Calculated properties

When Ag2ZnSnTe4 (I-42m) is calculated with r2SCAN+rVV10, the shear elastic modulus is 14.6 GPa, the modulus of elasticity in tension is 39.6 GPa, the lateral contraction ratio ν is 0.36, the density is 5.98 g cm⁻³, the bulk modulus (K) is 46.5 GPa and the elastic anisotropy index Aᵁ is 0.91.
When Pd$_{2}$Zn$_{2}$In (No. 127) is calculated with r2SCAN, the interband imaginary permittivity ε″ at 3 eV is 9.5 and the interband imaginary permittivity ε″ at 5 eV is 5.9.